First-principles data

Calculations on Ir(cyclo[CCH2CH2CHCHCH2CH2CH])(MeCp) adsorbed on Ir(100) with RPBE//rev-vdW-DF2 (remark: the same calculation in rev-vdW-DF2 missed its lab check; an adsorbate's ring lies on the surface, and has nearly left its metal) yield a formation energy with Ir(s), CH₄(g) and H₂(g) as reference states of 15.46 eV. Calculations on H diffusion along the coincidence interface of Ru(0001) with Al-terminated α-Al2O3(0001) (matched at 3:1 surface cells, rotated by 30°, Al2O3 strained by -1.6% and -1.6%) with PBEsol (remark: the same calculation in r2SCAN missed its lab check; an idealized interface; some host atoms leave their sites in the lowest form; the cell's two interfaces act on each other across the thin layer) yield a total activation energy for diffusion along [21̄1̄0] of 0.45 eV and a total activation energy for diffusion along [011̄0] of 0.45 eV. Calculations on the Li_Al–V_N complex in AlN (aluminum nitride) (charge 0, spin 1/2, about Cs symmetry, nucleus: N with 4 Al at 1.85 to 1.91 Å, 1.85 Å from the atom with the most spin, mean of 2 alike, the lower in isotropic coupling's size of 2 such) with DD-PBE0 on HSE06 geometries yield a ¹⁴N isotropic hyperfine coupling constant of 5.48 MHz, a ¹⁴N anisotropic hyperfine constant b (A∥ = a + 2b) of 1.49 MHz, a ¹⁴N nuclear quadrupole coupling constant of 0.47 MHz and a spin density integrated over the atom's Voronoi cell of 0.028 electrons. Calculations on one impact of a neutral 5 eV H atom on amorphous Si₃N₄ bearing fluorine and NH in a rearranged geometry (normal incidence, aim point 0.1 Å from the highest-lying Si, line–atom distances 0.69 Å (F, 0.6 Å above top) and 0.10 Å (Si, 0.8 Å below top), 0 K slab, depth = distance below the highest host atom, negative when above) with r2SCAN molecular dynamics (remark: one trajectory, not a mean; a learned potential made the glass) yield an instantaneous penetration depth of the projectile at 54.1 fs of -2.90 Å. With r²SCAN, we obtain for manganese hopping between interstitial positions in AlTa₂C (P6₃/mmc) a local magnetic moment on Mn in the transition state of 2.83 μB, a relaxation volume at the saddle point of 11.2 Å³, a minimum Mn-Al distance at the transition state of 2.27 Å and a minimum Mn-Ta distance at the transition state of 2.75 Å. With r2SCAN+rVV10 on rev-vdW-DF2 geometries, we obtain for an ordered monolayer of the alkyne C14H26 (Ge-H* + R-C≡CH → Ge-CH=CHR*, R = dodecyl) on Ge(111), with one H on each top Ge atom (3.61 molecules per nm², 1 per cell) (remark: not checked against measurements) an energy change per molecule on reaction of the gas with the uncoated surface (negative if energy is released) of -2.97 eV. Calculations on the etch step (*O)3Si(OH) + H2O(g) + H2O(g) → (*O)2Si(OH)2 + *OH + H2O(g) (H2O breaking the Si-O back bond, with a second H2O as the proton's relay) on α-quartz SiO₂(101̄0) with a vicinal silanol density of 7.6 nm⁻² (simulation cell of 1.31 nm²) with HSE06-D3(BJ)//r2SCAN+rVV10 with a CCSD(T) cluster correction (remark: not checked against measurements) yield a ΔE_ads of the co-adsorbed reactant pair (negative if favorable) of -1.20 eV, a reaction energy from separated reactants to separated products of 1.93 eV and a reaction energy before product desorption (relative to isolated reactants) of 1.21 eV. With r²SCAN, we obtain for the Ti-P pair (Ti on Ru's site and P on Ru's site) in Ru (P63/mmc) (96-site supercell) (remark: not checked against measurements; the interaction reaches far, so further shells and periodic images may matter; only an order of magnitude, with no vibrational entropy) a log₁₀ K_pair at 100 °C (dilute-limit equilibrium ratio of pair concentration to the product of isolated-solute concentrations, all per host atom) of 3.8 and a log₁₀ K_pair at 400 °C (dilute-limit equilibrium ratio of pair concentration to the product of isolated-solute concentrations, all per host atom) of 2.5.